Q: What does r2SCAN+rVV10 give for Ca3GeSe2S2 in Cc?
A: The E_f is -1.8 eV atom⁻¹.

Task: estimate the r2SCAN result for monoclinic CaCoO(AsO4) in C2/c.
Answer: E_f -1.9 eV atom⁻¹

Task: estimate the HSE06 result for triclinic KNa2Ge3S6 in P-1.
Answer: E_f -0.8 eV atom⁻¹

Q: What does r2SCAN+rVV10 give for NaAgP6O16 in P1?
A: The E_f is -2.1 eV atom⁻¹.

Task: estimate the r2SCAN result for trigonal PbY6Ge2S14 in P3.
Answer: E_f -1.7 eV atom⁻¹

Task: estimate the r2SCAN+rVV10 result for GeS2-II.
Answer: E_f -0.4 eV atom⁻¹
Measurements on GeS2 (phase not stated) find a formation enthalpy of -125.4 kJ/mol (298 K).

Q: What does r2SCAN+rVV10 give for Sn2TaF9 in P-3m1?
A: The E_f is -3.0 eV atom⁻¹.

Task: estimate the r2SCAN result for triclinic RbKPdTeO5 in P-1.
Answer: E_f -1.3 eV atom⁻¹

Task: estimate the r2SCAN result for NiP4 in P21/c.
Answer: E_f -0.2 eV atom⁻¹

Q: What does r2SCAN give for monoclinic Cs2Li3WAs3Se in P21/c?
A: The E_f is -0.8 eV atom⁻¹.

Task: estimate the r2SCAN+rVV10 result for Cs4MgCd5Te8 in I222.
Answer: E_f -0.9 eV atom⁻¹

Task: estimate the r2SCAN result for rhombohedral Ag8HfNb7O24 in R3.
Answer: E_f -2.1 eV atom⁻¹

Q: What does HSE06 give for monoclinic ZnTiV2O8 in C2/m?
A: The E_f is -2.4 eV atom⁻¹.

Task: estimate the r2SCAN result for monoclinic NbMo3Co4Si4 in C2 (without spin polarization).
Answer: E_f -0.5 eV atom⁻¹

Q: What does r2SCAN+rVV10 give for HgSc2Se2S2 in P-3m1?
A: The E_f is -1.4 eV atom⁻¹.

Task: estimate the r2SCAN+U result for tetragonal Ba10CoMo9O40 in I-4.
Answer: E_f -2.5 eV atom⁻¹